First-principles data

Compound; Symmetry; System; Method; Remark; Result
clean Al(111) surface; -; N atom (bonded to 4 Al of the surface) of reacted NF3 (split into N (on Al) and 3 × F (on Al)), 0.91 nm⁻² coverage; RPBE ΔSCF on r2SCAN+rVV10 geometries; "not checked against measurements; other products may be lower"; shift in N 1s core ionisation energy (binding energy plus adsorbate-free surface work function) relative to nitrogen attached to 3 F in NF3 gas -13.44 eV
bare NiSi (010) substrate (Pnma axes, b < a, c); -; "surface Ni atom (bonded to 6 Si, and to Ru of the adsorbate; 1.3 Å below the adsorbate-free surface's top heavy atom) beside intact adsorbed RuCp2, 0.89 nm⁻² coverage"; r2SCAN ΔSCF on r2SCAN+rVV10 geometries; "its lab check passed, but had no case like this; the thin slab distorts; the surface is metastable, as it has a lower form; partly dissociated, with a bond stretched by over 18%; its calibration, in a metal, may not carry over"; EB(Ni 2p3/2) (EF = 0, calibrated to one experimental line) 853.38 eV
free-standing (112) slab of tetragonal (P42/nmc) HfO2 with 8 cation layers; -; indexed with a = 3.6 Å, b = 3.6 Å, c = 5.2 Å, O adatoms in a peroxo configuration, 1 per 36 Å² cell on each face; r2SCAN+rVV10; not checked against measurements; "mean cation–O bond length for 2-coordinate O at the surface 2.02 Å; mean net Bader charge of surface O coordinated to 2 metal atoms -1.25 e; mean cation–O bond length for 3-coordinate O at the surface 2.09 Å; mean net Bader charge of surface O coordinated to 3 metal atoms -1.30 e; mean bond length of peroxide O bound to 2 cations at the surface 2.20 Å; mean Bader charge of peroxide O bound to 2 cations at the surface -0.69 e"
zinc-blende BP; F-43m; interstitial Cl, charge +1, no free-carrier scattering, 1e20 defects/cm³, 300 K, relaxation-time approximation; HSE06 (partly with r2SCAN force constants) + T-matrix and Boltzmann transport; "the same calculation in r2SCAN missed its lab check on dopants that give free carriers; from a small supercell, whose images affect the defect strongly"; "phonon frequency f_50 at 50% of the accumulated κph 4.0 THz; phonon mean free path at 50% cumulative thermal conductivity 560 nm"
aqueous cleavage of the Si-N bond of Si(OSiH3)(NH2)2-NHSiH3 (a cluster model of silicon oxynitride) by HO2⁻ (keeping its O-O bond); -; associative attack at 1 molar etchant, with 3 more water molecules included explicitly; PBE0-D3(BJ)/SMD//B3LYP-D4; "this method missed its lab check; in ωB97M-V/SMD it lies below a neighboring minimum, so is no barrier from that side"; ΔG‡(TS2, H transfer) measured from the separated reactants at 25 °C 35.7 kJ mol⁻¹
polar orthorhombic (Pca21) Hf0.5Zr0.5O2 with Al on 3.12% of the cation sites, Sc on 3.12% of the cation sites and compensating vacancies on 1.56% of the O sites; -; stress-free, one quasi-random Hf15Zr15AlScO63 cell, lowest unconstrained path found for polarization reversal in 32 formula units; LDA; not checked against measurements; energy barrier to polarisation reversal, ΔEb 30.7 meV per formula unit
4H-SiC; -; complex of a carbon-on-silicon antisite and silicon-site magnesium, 4H polytype, charge +1, spin 3/2, on the hexagonal site of Si and the quasi-cubic site of Si, about Cs symmetry, nucleus: C with 3 Si at 1.85 to 1.86 Å and 1 Mg at 2.13 Å, 3.15 Å from the atom with the most spin, mean of 2 alike; DD-PBE0 on HSE06 geometries; -; "carbon-13 contact hyperfine coupling 11.8 MHz; ¹³C anisotropic hyperfine parameter b (A∥ = a + 2b) 12.7 MHz; spin density integrated over the atom's Voronoi cell 0.408 electrons"
the aqueous cleavage of the Nb-N bond of NbO(OH)2-NHNbO(OH)2 (a cluster model of the oxidised surface of a nitride of Nb) by HCl; -; 3 further explicit waters, etchant at 1 mol/L, its parts already together, a path on which the metal first binds the new group; LC-ωPBE-D3(BJ)/SMD//B3LYP-D4; "this method missed its lab check; includes the metal's uptake of water; the metal may hold too few waters; forms with a further bridge, which can be much lower, were left out"; "Gibbs free energy of the reactant complex relative to the separated reactants at 25 °C -95.7 kJ mol⁻¹; G_rel of the intermediate after coordination of a new non-water ligand to the metal and before bond cleavage (25 °C, reference: separated reactants) -106.9 kJ mol⁻¹; G(TS2) − G(separated reactants) for Nb–N bond breaking with H transfer at 25 °C -71.9 kJ mol⁻¹; ΔGPC relative to isolated reactants (T = 25 °C) -148.2 kJ mol⁻¹"
Co_Cu at the Al-terminated θ-CuAl2(001)/O-terminated α-quartz SiO2(0001) coincidence interface; -; one solute atom per 1.08 nm², with SiO2 strained 3.5% and -0.4% to fit a 3:5 surface-cell match at 15° rotation; GGA-PBEsol; "the same calculation in r2SCAN missed its lab check; an idealized interface, with no sites tried inside the SiO2; the partner has distorted; the conductor would break within itself first; the fracture surfaces are metastable; the bare oxygen-rich face may have a lower form"; solute-induced change in the work of separation per solute atom in the Rice-Wang model, solute on the CuAl2 side after fracture (negative = embrittling) 0.22 eV
tetragonal SrTiO3(001) with TiO2 termination, initially bare, after uptake of 0.8 HCl/nm²; -; reaction HCl(g) → HCl(surface, split or whole), surface unit cell of 1.21 nm²; HSE06//r2SCAN+rVV10; not checked against measurements; mean energy change of the reaction on going from zero to this coverage -1.74 eV
one HF molecule on free-standing graphene with a trivacancy; -; -; r2SCAN+rVV10; "r2SCAN+rVV10 missed its lab check on the few such cases measured; bonds of the sheet break open; one such state, which may not be the lowest"; dissociative adsorption energy E_ads,diss, referenced to the gas-phase molecule -2.20 eV
stibnite Sb2S3; Pnma; silicon in an interstitial position, using elemental reference phases for the atomic chemical potentials; r2SCAN+rVV10 with HSE06 band edges; "a lower state may be missing; not checked against measurements"; "defect formation energy E^f for a mid-gap Fermi level -0.23 eV; defect charge state q (EF at midgap) 2 e"
amorphous SiOCN with 11 at.% H (Si40O40N18C10H14 model); -; reaction Si-C + H2S → Si-SH + H-C of one molecule with one Si-C bond, 1.98 Å bond (chosen for low TS and low product), Si attacked with 2 O, 1 N and 1 C neighbours, leaving C with 2 H and 2 Si neighbours at 97°, 109° and 140° to the bond; PBE0-D3(BJ) on r2SCAN+rVV10 geometries; "barely checked against measurements; the glass is a bond-switching model; probably about 0.2 eV too low, to judge by coupled cluster on molecules"; energy barrier relative to the most stable pre-reaction complex at the bond 1.09 eV
clean AlN(0001)-2×2 with Al adatoms; -; "reaction SiH2Cl2(g) → SiH2Cl* + Cl* (dissociative adsorption; SiH2Cl goes to the Al rest atom and Cl to the Al adatom) at an adatom and the nearest rest atom (bare Al and bare Al), 1.00 nm² cell"; RPBE//r2SCAN+rVV10; not checked against measurements; reaction energy from the separated reactants to the product, at the best site found -1.24 eV
(0001)-oriented beta-Si3N4 with surface concentrations of 6.0 NH2/nm2 and 6.0 NH/nm2; -; "reaction N-SiH(NH2)(NMe2)* + NH3 → N-SiH(NH2)2* + HNMe2 (co-reactant's ligand exchange; following N-H* + SiH(NMe2)3 → N-SiH(NMe2)2* + HNMe2 and then N-SiH(NMe2)2* + NH3 → N-SiH(NH2)(NMe2)* + HNMe2; the grafted Si is bonded to one NH of the surface), 1.50 nm² surface cell"; r2SCAN+rVV10; -; "ε_HOMO of the starting slab relative to the vacuum level -4.42 eV; slab ε_LUMO referenced to the vacuum level (before reaction) -0.64 eV; highest occupied level of the slab relative to the vacuum level after the reaction and removal of any gaseous product -4.18 eV; lowest unoccupied eigenvalue of the final-state slab (E_vac = 0, any gas-phase product removed) -0.50 eV"
(0001)-oriented wurtzite Ga0.67Sc0.33N between short-circuited carbon-terminated TaC(111) electrodes; -; interface with P oriented into the electrode, 8 cation planes in the film, ordered zigzag chains of minority cations, film's in-plane lattice imposed on NaCl-type TaC, abrupt monodomain model; r2SCAN+rVV10; not checked against measurements; "interlayer spacing between the last cation layer of the film and the first electrode layer 2.10 Å; buckling of the interfacial electrode plane 0.04 Å; electrode Bader charge (half nearest the interface) -4.23 e/nm²; mean Bader charge on the outermost nitrogen atoms of the film -1.67 e; maximum protrusion of film nitrogen beyond the film's outermost cations -0.60 Å"